Simulation summary

1. YPd6Sb4 (P-6m2): r2SCAN meta-GGA average volume per atom 19.5 Å³/atom
2. BaIr (P63/mmc): r2SCAN+rVV10 average volume per atom 35.5 Å³/atom
3. Cs4HITe (I4mm): r2SCAN+rVV10 average volume per atom 45.9 Å³/atom
4. Al3Pd4Sr2 (Cmce): r2SCAN meta-GGA average volume per atom 19.4 Å³/atom